We ran r2SCAN meta-GGA on Al$_{2}$GaSb$_{3}$ [No. 119] (under uniaxial strain of +1% in the [001] direction) and found that its electron band mass is 0.11 m0.
When ordered Ge$_{0.25}$Si$_{0.75}$O$_{2}$ [No. 42] is calculated with r2SCAN meta-GGA, the electron band mass is 0.62 m0.
When GaIn$_{2}$N$_{4}$Sc [No. 12] is calculated with revTPSS, the electron band mass is 0.11 m0.
We ran r2SCAN meta-GGA on Al$_{5}$N$_{2}$P$_{3}$ [No. 160] (remark: doubtful: the gap is so narrow that the bands may be inverted) and found that its electron band mass is 0.21 m0.